| compound | functional | remark | E_m of the Mo vacancy along [11̄0] [eV] | E_m of the Mo vacancy along [332̄] [eV] | self-interstitial migration barrier along [11̄0] (Mo) [eV] | self-interstitial migration barrier along [332̄] (Mo) [eV] |
|---|---|---|---|---|---|---|
| Mo self-diffusion along the Σ11 (113)[1-10] symmetric tilt grain boundary in bcc Mo | RPBE | the same calculation in r2SCAN missed its lab check | 1.09 | 1.09 | 0.81 | 1.03 |